{"compound": "decomposition of adsorbed CH3CH2C(O)CCHCCHCH to adsorbed CH3CH2C(O)CCHC and adsorbed C2H2 on the Mo(110) surface", "method": "harmonic transition-state theory on RPBE//rev-vdW-DF2", "remark": "the barrier may be too low, as DFT didn't follow the whole path", "log10(k1/s⁻¹), forward step, T = 200 °C": 6.0, "log10(k1/s⁻¹), forward step, T = 300 °C": 7.3, "log10(k1/s⁻¹), forward step, T = 400 °C": 8.2, "300 °C reverse rate constant per site at unit coverages, log10(k/s⁻¹)": 1.5}